DFT results

Calculations on Nb3Mo3Hg (P4/nmm) with r2SCAN meta-GGA yield a density of 10.42 g/cm³, an energy above competing phases of 88 meV/atom, a cohesive energy of 5.26 eV/atom and a states at Fermi level of 0.86 per eV per atom. With rev-vdW-DF2, we obtain for CaMo$_2$SiO$_4$(PO$_4$)$_2$ (C2/c) a density of 3.48 g/cm³, an energy above competing phases of 128 meV/atom and a states at Fermi level of 0.30 per eV per atom. Calculations on lithium magnesium tin selenide (Li$_2$MgSnSe$_4$) (I$\bar{4}$) with r2SCAN+rVV10 yield a density of 3.86 g/cm³, an energy above competing phases of -9 meV/atom and a cohesive energy of 3.50 eV/atom. Experimentally, Li2MgSnSe4 (orthorhombic) has a density of 3.867 g/cm³ (calculated from X-ray cell). Calculations on beta-VTeO4 (P21/c) with r2SCAN meta-GGA yield a density of 4.96 g/cm³, an energy above competing phases of 8 meV/atom and a cohesive energy of 4.91 eV/atom. With r2SCAN+rVV10, we obtain for ordered In$_{0.8}$Ga$_{0.2}$As (I$\bar{4}$m2) a density of 5.56 g/cm³, an energy above competing phases of 12 meV/atom and a cohesive energy of 3.25 eV/atom. With r2SCAN meta-GGA, we obtain for ScGe (scandium monogermanide) (Cmcm) a density of 5.12 g/cm³, an energy above competing phases of -41 meV/atom, a cohesive energy of 4.85 eV/atom and a states at Fermi level of 0.47 per eV per atom. With r2SCAN+rVV10, we obtain for Na3TaP2 (Ibam) a density of 3.86 g/cm³, an energy above competing phases of 155 meV/atom and a cohesive energy of 3.64 eV/atom. Calculations on lithium niobium oxide (Li$_3$Nb$_6$O$_{11}$) (P$\bar{3}$m1) with r2SCAN meta-GGA yield a density of 5.38 g/cm³, an energy above competing phases of 121 meV/atom, a cohesive energy of 6.24 eV/atom and a states at Fermi level of 0.04 per eV per atom.